First-principles data

Crystal, Symmetry, Functional, Remark, Net magnetic moment [μB/atom]
Ir₂SrSiAs, P4/nmm, DFT-r2SCAN, -, 0.00
LuRbO₂, R3̄m, DFT-r2SCAN, -, 0.00
Al₄Au₂Y₃, P6̄2m, DFT-r2SCAN, -, 0.00
Li4Mn3GeP2, P4mm, DFT-r2SCAN, -, 0.00
Na4SiSe4, P-421c, DFT-PBE, -, 0.00
ZnRhRuV, F4̄3m, DFT-r2SCAN, -, 0.00
Pa₂SrO₆, P3̄m1, DFT-HSE06, -, 0.00
AgSeS₃, C2, DFT-PBE, -, 0.00
SnPbS₂, Pmc2₁, DFT-r2SCAN, -, 0.00
ThP2, I4mm, DFT-r2SCAN, -, 0.00
Be₂FeSi₂, C2/m, DFT-r2SCAN, the magnetic order is undecided, 0.17
TiK₃S₄, P4̄2₁c, r2SCAN+rVV10, -, 0.12